Computed values

With HSE06-D3(BJ)//r²SCAN+rVV10, we obtain for the reaction C2H4(g) → C2H4* (addition to dangling bonds; one C atom bonds to each site) at an atom of a step's edge and the lower terrace's nearest (bare Si and bare C) on otherwise H-terminated 4H-SiC(000-1) with bilayer steps (2.62 nm² surface cell) (remark: not checked against measurements) a reaction energy with the separated reactants as the zero of energy, to the product of -4.01 eV.
With RPBE//rev-vdW-DF2, we obtain for RhO(hfac)* dissociation to RhO* + hfac* on the (111) face of rhodium (hfac: hexafluoroacetylacetonate) (remark: this method puts whole depositions too far uphill) a reaction energy with each species adsorbed separately of 0.68 eV.
Calculations on the reaction SiH3SiHSiH3* → SiH3SiH* + SiH3* on Ni-terminated δ-Ni2Si(100) (axes b < a < c) with optB88-vdW//rev-vdW-DF2 (remark: not checked against measurements; a bond is so stretched that an adsorbate may be little more than its pieces) yield a reaction energy with each species adsorbed separately of -0.21 eV.
Calculations on the reaction Hf-O-H* + TiCl4 → Hf-O-TiCl3* + HCl (next cycle's ligand exchange; following O-H* + HfCl4 → O-HfCl3* + HCl and then O-HfCl3* + H2O → O-HfCl2(OH)* + HCl and then O-HfCl2(OH)* + H2O → O-HfCl(OH)2* + HCl and then O-HfCl(OH)2* + H2O → O-Hf(OH)3* + HCl; the grafted Hf is bonded to one O and one OH of the surface) on α-cristobalite SiO2(101) with 4.9 single Si-OH groups per nm² (1.63 nm² surface cell) with r²SCAN+rVV10 (remark: not checked against measurements) yield an energy change from the separated reactants to the separated products, at the energetically preferred site found of -0.46 eV.